First-principles data

According to r²SCAN, the (001) surface of InSI in Pbca has an ionization energy of 6.66 eV.

At the r²SCAN+rVV10 level, a (301̄)-oriented surface of Mg₂Sn₂As₃P in #5 shows an ionization energy of 5.31 eV.

According to r²SCAN+rVV10, a (001)-oriented surface of Sb₃O₃(BO₃) in #4 has an ionization energy of 5.73 eV.

At the r²SCAN level, the (100) surface of Ba2HfTiO6 in Fm-3m shows an ionization energy of 4.02 eV.

According to r²SCAN, the (01-11) surface of ZnBe2V2O8 in P-3 has an ionization energy of 7.93 eV.

At the r²SCAN level, the (11-20) surface of CaZrSiF2 in P3m1 shows an ionization energy of 4.76 eV.

At the r²SCAN+rVV10 level, a (001)-oriented surface of Sn₃TeS₅ in #24 shows an ionization energy of 5.54 eV.

At the r²SCAN level, a (100)-oriented surface of NdWN₃ in #33 (remark: 4f levels left out) shows an ionization energy of 5.28 eV.

According to r²SCAN, a (001)-oriented surface of La₂Si₂O in #59 has an ionization energy of 2.26 eV.

According to r²SCAN+rVV10, a (001)-oriented surface of Na₇Ge₃Se₇ in #2 has an ionization energy of 4.37 eV.

According to r²SCAN, a (100)-oriented surface of sulvanite-type copper vanadium telluride has an ionization energy of 4.40 eV.

According to r²SCAN, a (111)-oriented surface of pyrite-type palladium(II) fluoride has an ionization energy of 6.73 eV.

According to r²SCAN, a (010)-oriented surface of NaCoPtO₄ in #59 (spin polarisation off) has an ionization energy of 2.46 eV.

According to GGA-PBEsol, a (010)-oriented surface of Fr₂ZrO₃ in #64 has an ionization energy of 3.74 eV.

According to r²SCAN, the (001) surface of BiSn4PTe4 in I4/m has an ionization energy of 4.44 eV.

According to r²SCAN, a (100)-oriented surface of LiAlAs₂ in #29 has an ionization energy of 4.73 eV.